Simulation summary

| formula | symmetry | case | method | remark | result |
|---|---|---|---|---|---|
| wolframite-type scandium tantalate | - | Pd on the Sc site (Pd_Sc), substituted fraction x = 1/4 | DFT-PBEsol | - | total magnetization of the cell 1 Bohr magnetons; maximum spin magnetic moment on a single atom 0.555 Bohr magnetons |
| monoclinic zinc tungstate | - | As on the O site (As_O) (2-fold site), substituted fraction x = 1/16 | r²SCAN+D3(BJ)-ATM | - | total magnetization of the cell 1 Bohr magnetons; maximum spin magnetic moment on a single atom 0.354 Bohr magnetons |
| Mg3Cd3S4Te2 | Cm, No. 8 | neutral native Mg interstitial (Mg_i), 36 atoms/cell | DFT-r2SCAN | - | total magnetization of the cell 0.000 Bohr magnetons; maximum spin magnetic moment on a single atom 0.000 Bohr magnetons |
| CdZn3O4 | P-43m, No. 215 | N on the O site (N_O), substituted fraction x = 1/16 | DFT-PBEsol | - | total magnetization of the cell 1 Bohr magnetons; maximum spin magnetic moment on a single atom 0.319 Bohr magnetons |
| Rb5Co2O4 | P-1, No. 2 | Ir on the Co site (Ir_Co) (3-fold site), substituted fraction x = 1/8 | DFT-PBEsol | - | total magnetization of the cell 18 Bohr magnetons; maximum spin magnetic moment on a single atom 2.137 Bohr magnetons |
| Na2H4AlO4Cl | P4/nmm, No. 129 | neutral antisite Na on the Al sublattice (Na_Al), 48 atoms/cell | DFT-PBEsol | - | total magnetization of the cell 2 Bohr magnetons; maximum spin magnetic moment on a single atom 0.181 Bohr magnetons |
| LiLa2FeO6 | R-3, No. 148 | Si on the Li site (Si_Li), substituted fraction x = 1/4 | r²SCAN+rVV10 | not the ground state | total magnetization of the cell 15 Bohr magnetons; maximum spin magnetic moment on a single atom 3.183 Bohr magnetons |
| WMo3Se4Te4 | Pmm2 | In substituting for Mo (site 3 of 3), 1 in 6 | DFT (LDA) | doubtful | total magnetization of the cell 0.001 Bohr magnetons; maximum spin magnetic moment on a single atom 0.000 Bohr magnetons |
| delafossite silver aluminate | R-3m, No. 166 | Ni on the Al site (Ni_Al), substituted fraction x = 1/7 | WC | - | total magnetization of the cell 1 Bohr magnetons; maximum spin magnetic moment on a single atom 0.775 Bohr magnetons |
| YScIn2N4 | P2/m, No. 10 | neutral N vacancy (V_N) (next to 3 In, 2 Sc and 1 Y), 32 atoms/cell | DFT-PBEsol | doubtful | total magnetization of the cell 0.396 Bohr magnetons; maximum spin magnetic moment on a single atom 0.034 Bohr magnetons |
| Hg3Zn2Se5 | Cm, No. 8 | Ag on the Hg site (Ag_Hg) (site 2 of 3), substituted fraction x = 1/9 | r²SCAN+D3(BJ)-ATM | doubtful: the moment doesn't fit the electron count, so bands are partly filled on this k-mesh | total magnetization of the cell 0.556 Bohr magnetons; maximum spin magnetic moment on a single atom 0.073 Bohr magnetons |
| HgZn2S2Te | P3m1, No. 156 | P on the Te site (P_Te) (next to 4 Zn), substituted fraction x = 1/8 | r²SCAN+rVV10 | doubtful | total magnetization of the cell 0.000 Bohr magnetons; maximum spin magnetic moment on a single atom 0.000 Bohr magnetons |
| FrRb2Ag3Sb2 | R-3m, No. 166 | neutral Fr vacancy (V_Fr), 32 atoms/cell | DFT-HSE06 | doubtful | total magnetization of the cell 1 Bohr magnetons |
| Li2TlSbBr6 | R-3 | Te substituting for Br, 1 in 18 | DFT-PBEsol | - | total magnetization of the cell 1 Bohr magnetons; maximum spin magnetic moment on a single atom 0.418 Bohr magnetons |
| EuMg2H6 | P4/mmm | neutral H vacancy (14-fold site), 36-atom cell | DFT-PBEsol | doubtful | total magnetization of the cell 28.64 Bohr magnetons; maximum spin magnetic moment on a single atom 6.657 Bohr magnetons |
| CoTeBr | C2/m | neutral Co-on-Te antisite, 36-atom cell | r²SCAN+rVV10 | doubtful | total magnetization of the cell 5 Bohr magnetons; maximum spin magnetic moment on a single atom 2.308 Bohr magnetons |